[r²SCAN+rVV10] OH-terminated α-cristobalite SiO2(101) with 4.9 single Si-OH groups per nm², band of the skeletal bend at CH bonded to two C and Hf (mixed with the bend of CH bonded to two C and Hf; skeletal bend at Hf bonded to 11 C and O; the higher in wavenumber of 2 such; 4 modes per cell) at the reacting site after the step O-H* + HfCp2Me2 → O-Hf(C5H5)2Me* + CH4, 1.6 nm² cell (remark: not checked against measurements; the product may have lower forms): infrared intensity (per cell, field normal to the surface) = 7.0 km/mol